[RPBE//rev-vdW-DF2] dissociation of adsorbed SiICH3 into adsorbed SiCH3 and an adsorbed I atom on Si-terminated PtSi(011) (axes b < a < c): activation barrier relative to the adsorbed reactant = 0.18 eV
[LAK] Sr2Pd3P3 (Immm, No. 71), relaxed using the r2SCAN functional, a the shortest axis and c the longest: Sharvin conductance per unit area through the (001) plane = 0.151 ×10¹⁵ S/m², Sharvin conductance per unit area through the (100) plane = 0.308 ×10¹⁵ S/m², Sharvin conductance per unit area through the (010) plane = 0.289 ×10¹⁵ S/m², Sharvin conductance per unit area through the (110) plane = 0.326 ×10¹⁵ S/m², Sharvin conductance per unit area through the (101) plane = 0.308 ×10¹⁵ S/m², Sharvin conductance per unit area through the (011) plane = 0.287 ×10¹⁵ S/m²
[LAK on r2SCAN geometries] a-In-Zn-O (cation ratio In:Zn = 1:1), O atom (bonded to 1 In and 3 Zn; 3.55 Å from the defect) at interstitial H (charge -1; as a hydroxyl; nearest metals Zn at 2.4 Å, Zn at 2.4 Å, Zn at 2.5 Å, In at 2.7 Å and In at 3.0 Å) (remark: such values missed their lab check; a learned potential made the glass; it may ionize in a larger cell; metals trap two of the electrons, and in HSE06 such forms are almost never as stable as charge +1): ¹⁷O quadrupolar coupling constant C_Q = -1.57 MHz
[transition-state theory on rev-vdW-DF2//r2SCAN+rVV10] β-phase Si3N4(0001) covered by 6.0 OH and 6.0 NH per nm², reaction O-[C4H12NSi]* + Hf(NMe2)4 → O-Hf(NMe2)3* + [C4H12NSi]NMe2 (Hf(NMe2)4 = tetrakis(dimethylamido)hafnium) at a full inhibitor layer of bis(dimethylamino)dimethylsilane (bound by SiMe2(NMe2)2 + H* → SiC4H12N* + C2H7N; 2.0 per nm²), at a gas pressure of 10 Pa, in a 1.50 nm² simulation cell (remark: not checked against measurements; from a constrained structure, not a true saddle; the slab has a lower form; with estimated vibrations): base-10 logarithm of the unimolecular rate constant from the adsorbed state in s⁻¹ at 250 °C = -24.4
[PBEsol on r2SCAN geometries] ZnSe (F-43m, No. 216), 1/2[1-10](111) slip, shuffle set, free-electron concentration of 2×10²⁰ cm⁻³ (remark: not checked against measurements): unstable stacking-fault energy, also relaxed sideways = 690 mJ/m²
[ωB97M-V//ωB97X-D3(BJ)] gas-phase dissociative ionization e⁻ + AlBr3(NHMe2) → AlBr2(NHMe2)⁺ + Br + 2 e⁻ (remark: not checked against measurements): 0 K thermochemical limit for the reaction = 10.36 eV
[r²SCAN] coincidence interface of Rh(111) with Si-terminated 3C-SiC(111), lattices matched 4:3 by surface cells, in-plane rotation 30°, SiC lattice strained to fit by 0.7% and 0.7% (remark: this method missed its lab check; an idealized interface): work of adhesion (W_adh) = 4.39 J m⁻²
[r2SCAN+rVV10] tetragonal (P42/nmc) ZrO2 with La on 6.25% of the cation sites and Nb on 6.25% of the cation sites, clamped to the polar phase's (001) plane at 0% biaxial strain, in its own lowest orientation, one quasi-random Zr28La2Nb2O64 cell: density ρ = 6.075 g/cm3, effective polar phonon frequency = 208 1/cm